DFT results

Crystal & Symmetry & System & Functional & ⁹Be hyperfine eigenvalue with the smallest magnitude [MHz] & Middle in absolute value of the three ⁹Be principal hyperfine couplings [MHz] & Principal ⁹Be hyperfine coupling largest in magnitude [MHz] \\
\hline
alpha-Al2O3 & R-3c & Be on Al's site, charge 0, spin 1/2, about C1 symmetry, nucleus: Be with 3 O at 1.59 to 1.61 Å, part of the defect, 2.74 Å from the atom with the most spin & HSE06 & -0.52 & 0.75 & 0.83 \\
wurtzite GaN & P63mc & Be on Ga's site next to Zn on Ga's site, charge -1, spin 1/2, about C1 symmetry, nucleus: Be with 4 N at 1.80 to 1.83 Å, part of the defect, 1.81 Å from the atom with the most spin & HSE06 & 1.99 & 4.65 & 5.22 \\